First-principles data

With LAK on r²SCAN geometries, we obtain for bulk GaN (P63mc) in which calcium occupies 6.25% of the gallium positions (impurity density 2.7×10²¹ cm⁻³) (periodically doped with neutral impurities, r2SCAN cell parameters from before doping, excluding SOC) (remark: not checked against measurements) an unfolded valence-band group velocity relative to the undoped host at the one-hole-per-dopant Fermi level of 0.86, a retained spectral weight of the unfolded valence band at the energy corresponding to one hole per dopant of 59 %, a fraction of valence-band states on Ca at the Fermi energy set by one hole per dopant of 1.2 % and a replaced-atom fraction of the undoped host valence band at the level that one hole per dopant would reach of 1.5 %.

With r2SCAN meta-GGA, we obtain for GaSb:P (F-43m, N_P = 5.5×10²⁰ cm⁻³, 3.12% of Sb sites) (ordered neutral dopants, r2SCAN+rVV10 lattice parameters of the pristine host, spin-orbit coupling neglected) (remark: not checked against measurements) a ratio of doped to pristine conduction band velocity where E_F would lie with one electron per dopant, corrected for the array's zone folding of 0.97, an unfolded conduction-band spectral weight at the Fermi level expected for one electron per dopant of 89 %, a relative P weight in conduction-band states at the one-electron-per-dopant filling level of 3.2 % and a projected weight of the undoped conduction band on the atom to be replaced, at the level one electron per dopant would reach of 1.6 %.

Calculations on In₂O₃ (Ia-3) at a substitutional Se doping level of 1.9×10²¹/cm³ (4.17% of O positions) (periodically doped with neutral impurities, r2SCAN cell parameters from before doping, excluding SOC) with r2SCAN meta-GGA (remark: not checked against measurements) yield a ratio of doped to pristine conduction band velocity where E_F would lie with one electron per dopant, corrected for the array's zone folding of 0.99, an unfolded conduction-band spectral weight at the Fermi level expected for one electron per dopant of 92 %, a relative Se weight in conduction-band states at the one-electron-per-dopant filling level of 3.2 % and a projected weight of the undoped conduction band on the atom to be replaced, at the level one electron per dopant would reach of 1.9 %.